formula & symmetry & case & theory & result & observed \\
\hline
tetragonal BaNi2As2 & I4/mmm & +1.2% uniaxial strain along [110] & PBE & mean density of states in a window of roughly ±0.2 eV centred on E$_{F}$ 0.739 states/eV per atom & - \\
V$_{2}$W$_{2}$CN$_{3}$ & #25 & (001) plane strained biaxially by +1% & PW91 & mean density of states in a window of roughly ±0.2 eV centred on E$_{F}$ 0.315 states/eV per atom; ΔE vs. the undeformed cell 4.739 meV per atom; average in-plane stress (tensile positive) 7.656 GPa & - \\
CoAuCu$_{2}$Sn$_{4}$ & #156 & under uniaxial strain of -3% in the [11$\bar{2}$0] direction & r²SCAN & mean density of states in a window of roughly ±0.2 eV centred on E$_{F}$ 0.358 states/eV per atom; ΔE vs. the undeformed cell 4.976 meV per atom; uniaxial stress (tension positive) -2.645 GPa & - \\
ZrVN2 & R-3m & on the lattice of ZrTiN2 & rSCAN & mean density of states in a window of roughly ±0.2 eV centred on E$_{F}$ 0.533 states/eV per atom; avg. Fermi velocity v$_{F}$ 4.255 10⁵ m/s & - \\
GeC & #194 & initial structure: NiAs type & PBEsol+D3(BJ) & mean density of states in a window of roughly ±0.2 eV centred on E$_{F}$ 0.252 states/eV per atom; avg. Fermi velocity v$_{F}$ 6.815 10⁵ m/s; ΔE relative to P63/mmc 248.7 meV per atom & - \\
TiGa & #129 & in the TiAl lattice & SCAN & mean density of states in a window of roughly ±0.2 eV centred on E$_{F}$ 0.884 states/eV per atom; avg. Fermi velocity v$_{F}$ 2.707 10⁵ m/s & - \\
Au3Ag3In2 & P-6m2 & - & LDA & mean density of states in a window of roughly ±0.2 eV centred on E$_{F}$ 0.351 states/eV per atom & - \\
TiGeSi & #43 & (001) plane strained biaxially by +0.8% & PBEsol & mean density of states in a window of roughly ±0.2 eV centred on E$_{F}$ 0.370 states/eV per atom; ΔE vs. the undeformed cell 1.973 meV per atom; average in-plane stress (tensile positive) 3.194 GPa & - \\
Fe$_{3}$Co$_{2}$Pd & #65 & in the Fe$_{3}$Co$_{2}$Ni lattice & PBE & mean density of states in a window of roughly ±0.2 eV centred on E$_{F}$ 0.953 states/eV per atom; spin polarization ratio near the Fermi energy -72.82 %; highest spin moment of any atom 2.837 μ_B & - \\
frohbergite (FeTe$_{2}$) & - & - & PBEsol & mean density of states in a window of roughly ±0.2 eV centred on E$_{F}$ 0.156 states/eV per atom & - \\
InNaO & P4/mmm & -1.2% biaxial strain in the (001) plane & PBEsol & mean density of states in a window of roughly ±0.2 eV centred on E$_{F}$ 0.220 states/eV per atom; avg. Fermi velocity v$_{F}$ 5.665 10⁵ m/s; ΔE vs. the undeformed cell 1.631 meV per atom; average in-plane stress (tensile positive) -1.244 GPa & - \\
PdPtTe$_{2}$Se$_{2}$ & #10 & in the PdNiTe$_{2}$Se$_{2}$ lattice & r²SCAN & mean density of states in a window of roughly ±0.2 eV centred on E$_{F}$ 0.396 states/eV per atom & - \\
B2 CoFe & Pm-3m & - & PBE & mean density of states in a window of roughly ±0.2 eV centred on E$_{F}$ 0.724 states/eV per atom; avg. Fermi velocity v$_{F}$ 3.818 10⁵ m/s; spin polarization ratio near the Fermi energy -56.62 %; highest spin moment of any atom 2.780 μ_B; Drude ħω_p (rms average over x, y and z) 6.385 eV; orientation-averaged ρλ product 7.600 10⁻¹⁶ Ω m² & ordered moment = 2.9 μB (for Fe, ordered alloy, neutron diffraction and magnetometer) \\
CoPd$_{3}$Fe$_{2}$ & #38 & - & PBEsol & mean density of states in a window of roughly ±0.2 eV centred on E$_{F}$ 0.995 states/eV per atom; spin polarization ratio near the Fermi energy -72.16 %; highest spin moment of any atom 2.846 μ_B & - \\
GaAlO$_{3}$ & #221 & - & r²SCAN & mean density of states in a window of roughly ±0.2 eV centred on E$_{F}$ 0.358 states/eV per atom & - \\
GdRuNiSi$_{2}$ & #119 & under uniaxial strain of +1.5% in the [001] direction & LDA (VWN) & mean density of states in a window of roughly ±0.2 eV centred on E$_{F}$ 0.518 states/eV per atom; spin polarization ratio near the Fermi energy -1.84 %; highest spin moment of any atom 6.943 μ_B & - \\
Ca$_{2}$CdNiO$_{6}$ & #123 & - & RPBE & mean density of states in a window of roughly ±0.2 eV centred on E$_{F}$ 0.666 states/eV per atom; spin polarization ratio near the Fermi energy -63.22 %; highest spin moment of any atom 0.557 μ_B & - \\
YV$_{2}$CoH$_{6}$ & #38 & - & LDA & mean density of states in a window of roughly ±0.2 eV centred on E$_{F}$ 0.500 states/eV per atom; spin polarization ratio near the Fermi energy -6.46 %; highest spin moment of any atom 0.365 μ_B & - \\
CuGeO$_{2}$ & #99 & under an applied pressure of 1 GPa & r²SCAN+rVV10 & mean density of states in a window of roughly ±0.2 eV centred on E$_{F}$ 0.246 states/eV per atom & - \\
Pd$_{3}$TeSe$_{5}$ & #156 & - & LDA & mean density of states in a window of roughly ±0.2 eV centred on E$_{F}$ 0.445 states/eV per atom & - \\
Ag$_{3}$Cd & #194 & - & PBE & mean density of states in a window of roughly ±0.2 eV centred on E$_{F}$ 0.220 states/eV per atom & - \\
Sc$_{4}$GeAlC$_{2}$ & #187 & +3% axial strain along [0001] at fixed cross-section & PBEsol & mean density of states in a window of roughly ±0.2 eV centred on E$_{F}$ 0.478 states/eV per atom & - \\
CoPSe$_{3}$ & #148 & under an applied pressure of 2 GPa & r²SCAN & mean density of states in a window of roughly ±0.2 eV centred on E$_{F}$ 0.366 states/eV per atom & - \\
NbAlMo & #156 & - & PBE & mean density of states in a window of roughly ±0.2 eV centred on E$_{F}$ 0.551 states/eV per atom; avg. Fermi velocity v$_{F}$ 4.205 10⁵ m/s & - \\